Simulation summary

According to r2SCAN-D4//ωB97X-D3(BJ), the gas-phase dissociative ionization e⁻ + HfCp(OMe)3 → HfCp(OMe)2⁺ + OCH3 + 2 e⁻ (remark: not checked against measurements) has a thermochemical threshold energy at 0 K of 10.37 eV. According to RPBE ΔSCF on r2SCAN+rVV10 geometries, a C atom (in C6H14NSi; bonded to H, N and 2 C; one of 2 alike) of reacted SiH3(NiPr2) (split into C6H14NSi (on Rh) and 3 × H (on Rh)) on bare Rh(111) (coverage 1.01 per nm²) (remark: not checked against measurements; other products may be lower; the hole is probably overscreened in this small cell; a charge-transfer final state, so the main line may lie higher) has a core-level C 1s binding-energy shift (relative to C bonded to H, N and 2 C in gaseous SiH3(NiPr2), after adding the adsorbate-free surface's work function) of -0.40 eV. According to harmonic transition-state theory on RPBE//rev-vdW-DF2, the surface dissociation step SiH2F* + * → SiH2* + F* on Si/Ti-terminated Ti5Si3(0001) (remark: its magnetic state may differ from rev-vdW-DF2's; the program warned about an electronic state; the barrier may be too low, as DFT didn't follow the whole path) has a log10 of the backward rate constant in s⁻¹ (300 °C, per site at unit coverages) of 5.1. At the PBE0-D3(BJ)//ωB97X-D3(BJ) level, the pre-reactive complex for the silylation reaction GaF3 + Si2H6 → Ga(SiH3)F2 + SiH3F in the gas phase (multiplicity = 1) (remark: not checked against measurements) shows an enthalpy at 298 K relative to the separated reactants of -38.8 kJ/mol. According to r²SCAN, a Zn atom (bonded to 4 O; 3.98 Å from the defect) at interstitial H (charge -1; as a hydroxyl; nearest metals Ga at 2.4 Å, Ga at 2.5 Å, Zn at 2.5 Å, Zn at 3.2 Å and In at 3.4 Å) in amorphous InGaZnO4 of low density (4.75 g/cm³) (remark: not checked against measurements; a learned potential made the glass; metals trap two of the electrons, and in HSE06 such forms are almost never as stable as charge +1; includes a lasting rearrangement of the glass; without the cell's charged background, about 0.2 eV higher per unit of positive charge; with the core hole its sign may differ) has an initial-state Zn 1s binding-energy shift (relative to its element's mean in the defect-free film) of -0.46 eV and an initial-state Zn 1s binding-energy shift (relative to the same atom without the defect) of 0.05 eV. According to ωB97M-V//r2SCAN+rVV10, the reaction [C7H17NO2Si]H* + HfCl4 → [C7H17NO2Si]HfCl3* + HCl at a full inhibitor layer of (3-aminopropyl)triethoxysilane (bound by APTES + H* → SiC7H18NO2* + C2H6O; 1.4 per nm²), less one molecule per cell, on a-SiO2 (4.1 OH/nm²) (simulation cell cross-section 1.45 nm²) (remark: not checked against measurements; one patch of a glass that a learned potential made; the slab has a lower form) has a reaction energy (from the separated reactants to the adsorbed products) of 0.38 eV and a reaction energy (from the separated reactants to the separated products) of 0.43 eV. According to r2SCAN-D4//ωB97X-D3(BJ), the gas-phase ion-pair formation e⁻ + SnHMe → SnMe⁺ + H⁻ + e⁻ (remark: not checked against measurements) has a thermochemical threshold energy at 0 K of 8.72 eV. According to ωB97M-V//ωB97X-D3(BJ), gaseous NbFCl4 (name: tetrachlorofluoroniobium) has a Cl 3p share of the orbital emptied by vertical ionization of 99 % and a root-mean-square radius of the orbital emptied by vertical ionization of 2.0 Å.